Calculated properties

CuInHfS4 [Imma, #74], Va_{Hf}; HSE (remark: further charges may be stable); charge-state transition level (2+/0) referenced to the VBM: 0.37 eV; charge-state transition level (2+/0) under the CBM: 0.92 eV; charge-state transition level (0/2−) referenced to the VBM: 0.89 eV; charge-state transition level (0/2−) under the CBM: 0.41 eV; charge-state transition level (2−/4−) referenced to the VBM: 0.92 eV; charge-state transition level (2−/4−) under the CBM: 0.37 eV
Sc4PdAgZn2 [R-3m, #166], (0001) face, Ag-terminated, with Sc beneath; r²SCAN; work function Φ: 3.61 eV
Co5Al4Ge [P4/mmm, #123], (001) face, terminated by half a plane of Ge, with Co beneath; r²SCAN; local moment on the cobalt atoms nearest the surface: 0.31 μ_B
BaCu6Ge2S8 [Pbcm], Cu on Ge's site, site 4c at 0.01 0.25 0; HSE; charge-state transition level (+/0) referenced to the VBM: 0.04 eV; donor ionization energy (+/0): 2.05 eV; acceptor ionization energy (0/−): 0.35 eV; charge-state transition level (0/−) under the CBM: 1.74 eV; charge-state transition level (−/2−) referenced to the VBM: 0.89 eV; charge-state transition level (−/2−) under the CBM: 1.20 eV
HfNbO4 [I41md, #109], (100) face, O-terminated, with HfNbO2 beneath, from the bulk band edges; HSE; E_vac − E_VBM: 5.06 eV
YZnPO [R-3m], Zr on Y's site, in the growth that favours it most; r2SCAN with HSE06 band edges; formation energy (charge +1, Fermi level at VBM): -0.07 eV; formation energy (charge -1, Fermi level at VBM): 3.23 eV; formation energy (charge -2, Fermi level at VBM): 5.33 eV; formation energy (charge -3, Fermi level at VBM): 7.86 eV
Rb3Mn2Cl7 [I4/mmm], (112) surface, ending in half a plane of Cl over Cl, Rb, half a plane of Cl and Mn, from the bulk band edges; r2SCAN+U+rVV10; E_vac − E_CBM: 2.30 eV
Hf5N2 [C2/c], (331) surface, ending in half a plane of Hf5N2 over Hf5N2; r²SCAN; work function Φ: 3.32 eV
LiLa2HO3 [Immm, #71], (011) face, LiH-terminated, with O beneath, from the bulk band edges; HSE; E_vac − E_VBM: 5.75 eV
monoclinic hafnium(IV) oxide, In_{Hf}–Ti_{Hf} center; PBE0 (remark: the host may rearrange around In_Hf–Ti_Hf(+1); the host may rearrange around In_Hf(+1)); complex binding energy for In_{Hf}^{•} + Ti_{Hf}^{×} → (In_{Hf}-Ti_{Hf})^{•} (positive = bound): 0.26 eV
strontium boride [Pm-3m, #221], Va_{Sr}^{×}, strontium chemical potential at its upper limit; r²SCAN; unrelaxed defect formation energy: 5.96 eV; change in net magnetisation: 0.0 μ_B
calcium subnitride [R-3m, #166]; r2SCAN+rVV10; relaxation strain of the exfoliated layer: 0.4 %; bulk layer spacing d: 6.40 Å; distance of closest approach between atoms of different layers: 4.42 Å
calcium pyrovanadate [P-1, #2], Va_{Ca}^{×}, Ca-rich chemical potentials, position 2i, (x, y, z) = (0.24, 0.84, 0.83); r²SCAN; formation energy E_f: 10.76 eV
Ba2CoUO6 [Fm-3m], (110) surface, ending in half a plane of O over Ba2CoUO2, from the bulk band edges; r2SCAN+U; E_vac − E_VBM: 5.55 eV
zinc-blende cadmium(II) telluride, Cl_{Te}–Va_{Te} center; HSE (remark: the host may rearrange around Cl_Te–v_Te(+1)); complex binding energy for E_F at midgap (positive = bound): -0.39 eV; complex binding energy for neutral pair from neutral constituents (positive = bound): 0.36 eV
Ba3Lu4O9 [R3, #146], (10-14) face, Lu-terminated, with 2 O, BaO, Lu, O, O, Lu, BaO, 2 O, Lu and BaO beneath and, on the other side, BaO-terminated, with Lu beneath; r²SCAN; averaged surface energy E_surf: 1.19 J m-2; directionally averaged mean tensile surface stress f: 0.8 N/m
ordered SrSe0.2S0.8 [C2/m, #12], Cr_{Sr}, Wyckoff 4i, x = 0.2, y = 0, z = 0.8, growth conditions giving the defect its lowest formation energy; r2SCAN+rVV10 with HSE06 band edges; formation energy (charge +3, Fermi level at VBM): 0.40 eV; formation energy (charge +2, Fermi level at VBM): 0.29 eV; formation energy (charge +1, Fermi level at VBM): -0.19 eV; formation energy (charge 0, Fermi level at VBM): 1.38 eV; formation energy (charge -1, Fermi level at VBM): 3.97 eV
CuNbO3F [P-1, #2], (001) face, O-terminated, with F beneath, from the bulk band edges; HSE; E_vac − E_CBM: 5.37 eV
Ag2Al2Se3S [C2], S vacancy, in the growth that favours it most; r2SCAN with HSE06 band edges; defect formation energy at mid-gap: 1.90 eV
B-Ta2O5 [C2/c], interstitial Pd, in the growth that favours it most; r2SCAN with HSE06 band edges (remark: further charges may be stable); formation energy (charge +4, Fermi level at VBM): -6.68 eV; formation energy (charge +3, Fermi level at VBM): -4.80 eV; formation energy (charge +2, Fermi level at VBM): -2.65 eV; formation energy (charge +1, Fermi level at VBM): 0.01 eV; formation energy (charge 0, Fermi level at VBM): 2.85 eV
Ca4IrGa [C2/c, #15], (010) face, terminated by 2 Ca, with Ga beneath; r²SCAN; azimuthally averaged tensile surface stress: -0.1 N/m
zinc-blende ZnTe, Ni_{i} diffusion, q=0; HSE (remark: this method missed its lab check); barrier to long-range migration in 3D: 0.40 eV
ZnBe3O4 [I-42m, #121], (103) face, terminated by half a plane of O, with Zn beneath, from the bulk band edges; HSE; E_vac − E_CBM: 1.20 eV
2H-molybdenum(IV) selenide, Mo_{i}; r2SCAN+rVV10 with HSE06 band edges (remark: further charges may be stable; The perfect crystal gains by a distortion that a defect or a carrier set off in another calculation, so it is probably unstable at 0 K, and these numbers are for the undistorted form); number of singly occupied orbitals in the +3 charge state: 1; number of singly occupied orbitals in the +2 charge state: 0.00; number of singly occupied orbitals in the +1 charge state: 1; number of singly occupied orbitals in the 0 charge state: 0.00